(010)-oriented orthorhombic ScAgTe₂O₈ surface (Cmmm), 10.7 Å thin film by HSE06 => ionization potential (IP) 6.67 eV
(101̄0)-oriented hexagonal Y₃PdZn₃Si₂ surface (P6̄2m), 5.9 Å thin film by HLE17 => workfunction 3.39 eV
orthorhombic Nb₃GaC (Cmcm) by PBEsol => spectral reflectance at 589 nm 51.00 %, index of refraction n for 589 nm light 3.480, index of refraction n for 193 nm light 2.006, 193 nm extinction coefficient 2.170
(110)-oriented tetragonal Zr₂Ni₂GaSb surface (I4̄2d), 4.2 Å thin film by LDA (remark: doubtful: it includes the strain energy of another functional's geometry) => surface formation energy 2.01 J/m^2